- ScIn₄ (space group No. 87): r²SCAN real dielectric function ε1(633 nm) -11, ε2 at 633 nm 30
- La₈P₃Se₄F (space group No. 166): r2SCAN+rVV10 real dielectric function ε1(633 nm) 1.2, ε2 at 633 nm 1.7
- Ba2AgGaN (space group P21/m): r2SCAN+rVV10 real dielectric function ε1(633 nm) 2.5, ε2 at 633 nm 5.5
- Mg₄Pd₃Au₂ (space group No. 12): r²SCAN real dielectric function ε1(633 nm) -11, ε2 at 633 nm 8.8